formula	system	functional	remark	⁶⁷Zn NMR quadrupolar coupling parameter C_Q [MHz]
a-InGaZnO (In:Ga:Zn = 5:1:3)	Zn atom (bonded to 5 O; to 4 O without the defect; 3.78 Å from the defect) at an O vacancy holding two H (charge 0; as two H on metals; the missing O was bonded to 2 In and 2 Zn; nearest metals In at 2.1 Å, Zn at 2.3 Å, In at 2.4 Å, Zn at 2.6 Å and Zn at 3.7 Å)	LAK on r2SCAN geometries	such values missed their lab check; a learned potential made the glass	-17.2